When an S atom (bonded to H and C, and to Ti of the surface) of intact adsorbed MeSH on TiO₂(001) (anatase, hydroxylated, terminal OH at 4.7 nm⁻²) (coverage 0.78 per nm²) is calculated with r2SCAN ΔSCF on r2SCAN+rVV10 geometries (remark: not checked against measurements; the real surface's full reconstruction is left out), the core-level S 2p3/2 binding-energy shift (relative to S bonded to H and C in gaseous MeSH) is -0.23 eV, the initial-state part of the S 2p3/2 shift (relative to S bonded to H and C in gaseous MeSH) is 1.54 eV and the final-state (screening) part of the S 2p3/2 shift (relative to S bonded to H and C in gaseous MeSH) is -1.77 eV.

We ran HSE06 ΔSCF on r2SCAN+rVV10 geometries on an S atom (bonded to 2 H, and to Hf of the surface; donating an H bond to O) of intact adsorbed H2S on monoclinic HfO₂ with a fluorinated (001) face carrying bridging fluorine at an areal density of 7.6 nm⁻² (coverage 0.95 per nm²) (remark: not checked against measurements; one of several forms of this termination; the surface is metastable, as it has a lower form) and found that its core-level S 2p3/2 binding-energy shift (relative to S bonded to 2 H in gaseous H2S) is -0.27 eV.

We ran HSE06 ΔSCF on r2SCAN+rVV10 geometries on an S atom (in F3S, which has no bond to the surface; bonded to 3 F) of reacted SF6 (split into F3S (with no bond to the surface), 2 × F (on In) and F (on P)) on clean InP(110) slab (coverage 0.68 per nm²) (remark: not checked against measurements; other products may be lower; less sure, as electrons probably drifted into a level that the hole pulls down; a charge-transfer final state, so the main line may lie higher) and found that its core-level S 2p3/2 binding-energy shift (relative to S bonded to 6 F in gaseous SF6) is -5.15 eV.

When an S atom (in F2S; bonded to 2 F, and to Ge of the surface) of reacted SF4 (split into F2S (on Ge) and 2 × F (on Ge)) on clean Ge(100)-p(2×2) surface with asymmetric dimers (coverage 0.78 per nm²) is calculated with r2SCAN ΔSCF on r2SCAN+rVV10 geometries (remark: not checked against measurements; other products may be lower; less sure, as electrons probably drifted into a level that the hole pulls down), the core-level S 2p3/2 binding-energy shift (relative to S bonded to 4 F in gaseous SF4) is -6.89 eV and the final-state (screening) part of the S 2p3/2 shift (relative to S bonded to 4 F in gaseous SF4) is -4.75 eV.

We ran PBEsol ΔSCF on r2SCAN+rVV10 geometries on an S atom (in C2H6OSSb; bonded to H and Sb) of the adsorbed product of the step O-Sb(OEt)2* + H2S → O-Sb(OEt)(SH)* + EtOH (earlier: Sb(OEt)3 binds at O-H and loses OEt as EtOH) on (101) surface of α-cristobalite SiO₂ with a single-silanol density of 4.9 nm⁻² (coverage 0.61 per nm²) (remark: not checked against measurements; the product may have lower forms; less sure, as electrons probably drifted into a level that the hole pulls down) and found that its core-level S 2p3/2 binding-energy shift (relative to S bonded to 2 H in gaseous H2S) is -1.86 eV.